Computed values

formula; space group; system; method; remark; result; measured
Nb3Fe8Sn; P3m1; -; r2SCAN + SOC; -; "magnetic anisotropy constant -0.43 MJ/m³; magnetic anisotropy energy -0.055 meV per magnetic atom"; -
alpha-silver(II) fluoride; -; -; r2SCAN meta-GGA; -; best other order less best altermagnet 1.0 meV per magnetic atom; -
Zr3MoCo8; R3m; -; r2SCAN + SOC; -; "magnetic anisotropy constant 0.024 MJ/m³; magnetic anisotropy energy 0.0028 meV per magnetic atom"; -
FeMoNb₆; I4/mmm; -; r2SCAN + SOC; -; "magnetic anisotropy constant 0.018 MJ/m³; magnetic anisotropy energy 0.015 meV per magnetic atom"; -
amorphous O₆₆.₆₇Hf₁₆.₆₇Si₁₆.₆₇; -; chromium substituting for silicon (Cr_Si), mean over sites; HSE06 hybrid DFT; "this method failed its lab check; a learned potential made the glass"; "transition level above valence band (+2/+1) 0.54 eV; transition level below conduction band (+2/+1) 5.39 eV; transition level above valence band (+1/0) 1.16 eV; transition level below conduction band (+1/0) 4.78 eV; transition level above valence band (0/-1) 2.90 eV; transition level below conduction band (0/-1) 3.03 eV"; -
SnZnBa; P6₃/mmc; conduction electrons; r2SCAN + SOC; The undoped crystal's own electrons and holes change the coefficient by 10 μV/K or more up to 10²¹ per cm³ at 300 K, up to 10²¹ at 600 K and up to 10²¹ at 900 K, and the second set's often at heavier doping and lower temperature too. Those values hang on the overlap, and on giving electrons and holes the same relaxation time. r2SCAN can close a real gap; Seebeck coefficient at 900 K (doping 1e+18 per cm³) -9 μV/K; -
PdSe₂/PtSSe van der Waals heterostructure; -; -; r2SCAN+rVV10 with HSE06 band edges; this method failed a lab check: barrier for holes; hole barrier from the lower sheet into the upper -0.041 eV; -
P63/mmc LaSeF(0001) on C2/c SrSiO3(10-1); -; -; r2SCAN+rVV10; -; "work of separation 0.96 J/m²; shortest distance across 2.26 Å; interface dipole 1.03 eV"; -
copper zinc silicon sulfide; Pmn2₁; neutral zinc vacancy (V_Zn), Zn-rich; r2SCAN meta-GGA; ends as Cu on Zn's site beside a vacancy of Cu; change of net moment 0.0 μB; -
sodium thioarsenite; P2₁3; native arsenic interstitial (Asᵢ); r2SCAN with HSE06 band edges; further charges may be stable; unpaired electrons (charge +3) 0.00; -
Pd₂Si(101̄0)/cubic GeTe(100) interface; -; -; r2SCAN+rVV10 with HSE06 band edges; this method failed a lab check: a barrier's change between two metals on one substrate; "electron barrier 0.32 eV; hole barrier -0.06 eV"; -
BaS₄O₁₃; C2/c; mobile holes (h⁺); r2SCAN + SOC; The holes are so heavy that they may hop rather than move in bands, which the calculation assumes; "highest power factor over relaxation time (300 K) 4.9 ×10¹⁰ W/(m K² s); highest power factor over relaxation time (600 K) 4.5 ×10¹⁰ W/(m K² s); highest power factor over relaxation time (900 K) 3.7 ×10¹⁰ W/(m K² s)"; -
V₂O₅(001) on a TlBiS₂(0001) substrate; -; -; r2SCAN+rVV10 with HSE06 band edges; this method missed its lab check; conduction offset (film less substrate) -0.15 eV; -
GaSr₂SbO₆; I4/m; iron substituting for gallium (Fe_Ga), in the growth that favours it most; r2SCAN with HSE06 band edges; -; "formation energy with Fermi level at valence band top (charge +2) -2.07 eV; formation energy with Fermi level at valence band top (charge +1) -1.11 eV; formation energy with Fermi level at valence band top (charge 0) 0.04 eV"; -
dicalcium ferrite; Fmmm; -; r2SCAN meta-GGA; -; "Neel temperature 600 K; mean field temperature 895 K; Curie Weiss temperature -790 K; magnon bandwidth 121 meV; fastest magnon speed 32 km/s; slowest magnon speed 23 km/s"; "Ca2Fe2O5 (Pnma): Curie-Weiss temperature -615 K; Ca2Fe2O5 (brownmillerite, Pnma): Néel temperature 720 K (approximate)"
Ni8PdPt6; C2/m; -; r2SCAN + SOC; -; "orbital moments (spins along [3 0 −1], Pd) 0.015 μB; orbital moments (spins along [0.58 0 1], Pd) -0.007 μB"; -
GaInZn₂O₅; P6₃/mmc; mobile holes (h⁺); HSE06 + SOC; -; "Seebeck coefficient at 300 K (doping 1e+18 per cm³) 713 μV/K; Seebeck coefficient at 300 K (doping 1e+19 per cm³) 515 μV/K; Seebeck coefficient at 300 K (doping 1e+20 per cm³) 322 μV/K; Seebeck coefficient at 300 K (doping 1e+21 per cm³) 158 μV/K"; -
IrRuCaGe₂; I4̄m2; iridium-193 Mössbauer spectra; r2SCAN meta-GGA; -; "quadrupole splitting (Ir) 2.40 mm/s; field gradient Vzz (Ir) 15.6 ×10²¹ V/m²; field gradient's asymmetry (Ir) 0.00"; -
NaPrSe₂O₈; P1̄; at 300 K; r2SCAN meta-GGA; -; "median free path (heat carriers) 10 nm; median lifetime (heat carriers) 3.9 ps"; -
BiGaCo₂Nb₂; I4̄2d; conduction electrons; HSE06 + SOC; -; "Seebeck coefficient at 300 K (doping 1e+18 per cm³) -583 μV/K; Seebeck coefficient at 300 K (doping 1e+19 per cm³) -387 μV/K; Seebeck coefficient at 300 K (doping 1e+20 per cm³) -204 μV/K; Seebeck coefficient at 300 K (doping 1e+21 per cm³) -61 μV/K"; -
beta-vanadium pentoxide; P2₁/m; native oxygen interstitial (Oᵢ); HSE06 hybrid DFT; -; "transition level above valence band (+2/+1) 0.55 eV; transition level below conduction band (+2/+1) 2.34 eV"; -
Ir₄CoSc₅; P4/mmm; -; r2SCAN + SOC; -; orbital moments (spins along [110], Co) 0.042 μB; -
Hf7ZrO16; P-1; Nb on Zr's site, in the growth that favours it most; r2SCAN with HSE06 band edges; -; "formation energy with Fermi level at valence band top (charge +1) -3.38 eV; formation energy with Fermi level at valence band top (charge 0) 0.44 eV; formation energy with Fermi level at valence band top (charge -1) 4.90 eV"; -
IrMgAsO₆; P3̄1c; -; HSE06 hybrid DFT; -; "sizes of the largest moments within atomic spheres (Ir) 0.86 μB; sizes of the largest moments within atomic spheres (O) 0.17 μB"; -